DFT results

hcp Ru (21-31) twin grain boundary with Ni solute atoms, 1.07 solute atoms/nm²; RPBE (remark: the same calculation in r2SCAN missed its lab check); segregation energy from its most stable site in bulk Ru (negative if bound) (most stable site): -0.52 eV